Simulation summary

Compound; Space group; Case; Method; Result
Ba3MgTl; Pmc21; -; r²SCAN+rVV10; "largest atomic moment 0.10 μB; magnetisation 0.02 T; size of the spin polarisation at Fermi level 14 %"
tetragonal La16FePd31B32C16; I-42m; -; r2SCAN meta-GGA; formation energy -0.6 eV/atom
orthorhombic UNb2O7; Cmcm; (010)-oriented surface; r2SCAN meta-GGA; surface energy 0.9 J/m2
orthorhombic Sm2Ir2Ge; Immm; (112)-oriented surface; the study of adsorption in the RPA (on RPBE's orbitals and structures); energy of CO on one atom less that at its best other site, in the RPA 0.27 eV
monoclinic Ag2HgSnSeS3; Cm; -; the study of doping limits (r²SCAN, against HSE06's band edges); "n-type doping limit below the conduction-band bottom -0.099 eV; p-type doping limit above the valence-band top 0.26 eV"
monoclinic RbHgSbSe3; P21/c; (111)-oriented surface; r²SCAN+rVV10; ionization potential 5.0 eV
orthorhombic FePt5; Cmmm; (131)-oriented surface; RPBE; adsorption energy of H by RPBE -0.35 eV
spinel MgRh2O4; -; -; DD-r²SCANH with spin-orbit coupling; excess of the least direct gap over the band gap by DD-r2SCANH 0.00 eV